DFT results

crystal  space group  system  method  magnetic moment [μ_B/atom]  observed
Heusler MnNi2Sn  -  -  DFT-LDA  0.94  saturation moment per atom = 1.01 μB (Heusler, 10 K)
Ta2NbVSe16  I422  -  DFT (PBEsol)  0.03  -
tolbachite (Cl2Cu)  -  -  PBE0  0.33  -
rhombohedral Bi2MnTe4  R-3m, no. 166  nanosheet, 2-layer-thick film  SCAN  0.71  -
GeNi2Si  -  thin film exposing the (100) face, roughly 9 Å in thickness, outermost Ge sites occupied by V  PBE+rVV10L  0.25  -
CoNi2Al3  Cmmm  (010) surface, 6.1 Å film  DFT (PBE)  0.00  -
tetragonal CoFe2Pd  P4/mmm, no. 123  -  DFT (PBEsol)  1.91  -
RhCo  R-3m  (11-20) surface, 3.9 Å film  DFT (PBEsol)  1.32  -